Q: What does r2SCAN + T-matrix and Boltzmann transport give for V_Al in B3 aluminium antimonide (charge state -3, free-carrier scattering neglected) (remark: this method missed its lab check on dopants that give free carriers; the defect's scattering is probably a little low; the change in the bonds probably reaches beyond the atoms calculated; a lower structure may have been missed; this charge state may not be the stable one)?
A: The k_L (300 K, defect conc. 1e17 cm⁻³) is 62.4 W m⁻¹ K⁻¹, the phonon thermal conductivity at room temperature and a defect density of 1 × 10¹⁸ cm⁻³ is 58.9 W m⁻¹ K⁻¹, the 300 K lattice thermal conductivity at a defect density of 1E19 cm-3 is 42.9 W m⁻¹ K⁻¹, the phonon thermal conductivity at room temperature and a defect density of 1 × 10²⁰ cm⁻³ is 18.5 W m⁻¹ K⁻¹ and the κ_lat(300 K) at a defect concentration of 1×10²¹ cm⁻³ is 6.25 W m⁻¹ K⁻¹.

Q: What does HSE06 ΔSCF on r2SCAN+rVV10 geometries give for an F atom (bonded to W, and to Hf of the surface) of intact adsorbed WF6 on amorphous HfO2 with 6.7 OH per nm² (coverage 0.84 per nm²) (remark: not checked against measurements; one small patch, and a learned potential made the glass; partly dissociated, with a bond stretched by over 18%; a bond of the surface opens)?
A: The F 1s binding energy shift relative to F bonded to W in gas-phase WF6 is -4.09 eV.